Q: What does r2SCAN meta-GGA give for Ba3AgAl in P21/m?
A: The C11 is 26.4 GPa, the C12 is 11.0 GPa, the C13 is 14.1 GPa, the C22 is 36.3 GPa, the C23 is 11.4 GPa and the C33 is 19.9 GPa.

Q: What does r2SCAN meta-GGA give for CuCdF$_4$ in No. 140?
A: The C11 is 144 GPa, the C12 is 76.9 GPa, the C13 is 78.2 GPa, the C33 is 192 GPa, the C44 is 31.3 GPa and the C66 is 42.0 GPa.

Q: What does r2SCAN meta-GGA give for Ca2LaTaN4 in Pmn21?
A: The C44 is 56.3 GPa, the C55 is 58.3 GPa and the C66 is 20.8 GPa.

Task: estimate the r²SCAN+rVV10 result for monoclinic Na2Pb2US6 in #12.
Answer: C44 16.2 GPa, C55 16.9 GPa, C66 20.8 GPa, C15 -6.8 GPa, C25 5.4 GPa and C35 -2.5 GPa

Task: estimate the r²SCAN+rVV10 result for AgPd$_2$F$_{11}$ in No. 72 (remark: elastically unstable).
Answer: C44 -3.6 GPa, C55 5.7 GPa and C66 16.2 GPa

Task: estimate the r2SCAN meta-GGA result for ScZrTi2N4 in P2/m.
Answer: C11 506 GPa, C12 139 GPa, C13 153 GPa, C22 487 GPa, C23 155 GPa and C33 477 GPa

Q: What does r2SCAN meta-GGA give for YMg$_2$GeN in No. 123?
A: The C11 is 180 GPa, the C12 is 64.3 GPa, the C13 is 39.0 GPa, the C33 is 218 GPa, the C44 is 79.0 GPa and the C66 is 99.7 GPa.

Q: What does r²SCAN+U give for Sr$_2$MoO$_4$ in No. 61?
A: The C11 is 168 GPa, the C12 is 75.6 GPa, the C13 is 128 GPa, the C22 is 240 GPa, the C23 is 97.3 GPa and the C33 is 179 GPa.

Task: estimate the r2SCAN meta-GGA result for PdZr$_2$S$_4$ in No. 8.
Answer: C11 83.7 GPa, C12 34.5 GPa, C13 49.6 GPa, C22 145 GPa, C23 50.6 GPa and C33 106 GPa

Task: estimate the r2SCAN meta-GGA result for La$_3$Pd$_4$Sn$_7$ in No. 12.
Answer: C11 139 GPa, C12 56.0 GPa, C13 60.6 GPa, C22 132 GPa, C23 69.6 GPa and C33 108 GPa

Task: estimate the r²SCAN+rVV10 result for spinel MgSc$_2$Te$_4$.
Answer: C11 62.5 GPa, C12 42.3 GPa and C44 22.5 GPa

Task: estimate the r2SCAN meta-GGA result for V$_3$GeC in No. 63.
Answer: C11 342 GPa, C12 165 GPa, C13 146 GPa, C22 256 GPa, C23 146 GPa and C33 432 GPa

Q: What does r²SCAN+rVV10 give for C$_{14}$H$_{12}$Co$_3$N$_2$O$_{12}$ in No. 2?
A: The C11 is 58.6 GPa, the C12 is 22.5 GPa, the C13 is 34.0 GPa, the C22 is 61.7 GPa, the C23 is 29.3 GPa and the C33 is 146 GPa.

Task: estimate the r2SCAN meta-GGA result for Mg$_6$Pt$_5$Zn in No. 10.
Answer: C46 14.0 GPa

Q: What does r2SCAN meta-GGA give for Sr$_3$Ni$_3$Si$_7$ in No. 38?
A: The C11 is 147 GPa, the C12 is 47.9 GPa, the C13 is 57.9 GPa, the C22 is 176 GPa, the C23 is 67.5 GPa and the C33 is 166 GPa.

Q: What does r²SCAN+rVV10 give for triclinic C13H12AgN3O3 in P-1, #2?
A: The C44 is 17.7 GPa, the C55 is 5.3 GPa, the C66 is 3.9 GPa, the C14 is 2.5 GPa, the C15 is 0.0 GPa and the C16 is -1.3 GPa.

Q: What does r2SCAN meta-GGA give for HfAgB in No. 63?
A: The C44 is 106 GPa, the C55 is 167 GPa and the C66 is 129 GPa.

Task: estimate the r²SCAN+rVV10 result for α-ZrNCl.
Answer: C11 191 GPa, C12 56.5 GPa, C13 14.0 GPa, C22 172 GPa, C23 15.6 GPa and C33 28.1 GPa

Task: estimate the r2SCAN meta-GGA result for MgMnPt$_4$Ga$_2$ in No. 12 (remark: elastically unstable).
Answer: C11 281 GPa, C12 116 GPa, C13 146 GPa, C22 277 GPa, C23 112 GPa and C33 274 GPa

Task: estimate the r2SCAN meta-GGA result for KSr2TaO5 in Immm.
Answer: C11 235 GPa, C12 35.5 GPa, C13 70.4 GPa, C22 158 GPa, C23 72.0 GPa and C33 227 GPa

Task: estimate the r2SCAN meta-GGA result for ZrVIr in No. 74.
Answer: C44 99.1 GPa, C55 75.8 GPa and C66 73.6 GPa

Task: estimate the r2SCAN meta-GGA result for Mn$_5$GeSi$_2$ in No. 38.
Answer: C44 71.8 GPa, C55 66.0 GPa and C66 69.1 GPa

Q: What does r2SCAN meta-GGA give for LuNbO$_4$ in No. 13?
A: The C46 is 1.8 GPa.

Q: What does r2SCAN meta-GGA give for ScNiRhCu in No. 47?
A: The C11 is 226 GPa, the C12 is 141 GPa, the C13 is 129 GPa, the C22 is 228 GPa, the C23 is 126 GPa and the C33 is 222 GPa.

Task: estimate the r2SCAN meta-GGA result for SrCaSi$_2$P$_4$ in No. 82 (remark: elastically unstable).
Answer: C16 -11.3 GPa

Q: What does r²SCAN+U give for MnFe(PO$_4$)$_2$ in No. 11?
A: The C46 is 12.0 GPa.

Task: estimate the r2SCAN meta-GGA result for SrAg$_2$F$_8$ in No. 82.
Answer: C16 -4.6 GPa

Q: What does r2SCAN meta-GGA give for Mg3Ag4Ga4 in C2/m?
A: The C46 is 1.6 GPa.

Q: What does r²SCAN+U give for Sr2NiO3Cl in P4/nmm?
A: The C11 is 158 GPa, the C12 is 60.1 GPa, the C13 is 39.3 GPa, the C33 is 64.5 GPa, the C44 is 41.4 GPa and the C66 is 69.4 GPa.

Task: estimate the r2SCAN meta-GGA result for CaGa$_2$SnO$_6$ in No. 148.
Answer: C15 -12.9 GPa

Task: estimate the r2SCAN meta-GGA result for AgGa9Al2 in C2/m.
Answer: C11 77.4 GPa, C12 55.8 GPa, C13 55.5 GPa, C22 73.1 GPa, C23 45.0 GPa and C33 131 GPa

Q: What does r2SCAN meta-GGA give for Ba$_2$NiIrIn$_4$ in No. 38?
A: The C11 is 92.7 GPa, the C12 is 55.4 GPa, the C13 is 30.1 GPa, the C22 is 99.9 GPa, the C23 is 33.6 GPa and the C33 is 49.1 GPa.